Calculated properties

According to r2SCAN+U, NiPt2F8 [C2/m] has a Ni-projected spin moment magnitude from a calculation with spin-orbit coupling of 1.73 μB and a Pt-projected spin moment magnitude from a calculation with spin-orbit coupling of 0.38 μB. At the r2SCAN meta-GGA level, Al₂Pd [I4/mmm] shows a Pd 4d contribution to N(EF) in states per eV per Pd atom of 0.13 and an Al 3p contribution to N(EF) in states per eV per Al atom of 0.14. According to r2SCAN meta-GGA, Zn₂Pr [Imma] has a spectral reflectance R(λ) at 450 nm of 48 %, a spectral reflectance R(λ) at 550 nm of 53 %, a spectral reflectance R(λ) at 633 nm of 58 % and a spectral reflectance R(λ) at 650 nm of 58 %. According to r2SCAN meta-GGA, IrPbBa₂O₆ [C2/m] has a calculated lowest direct bandgap of 0.41 eV and a calculated band gap with SOC of 0.25 eV.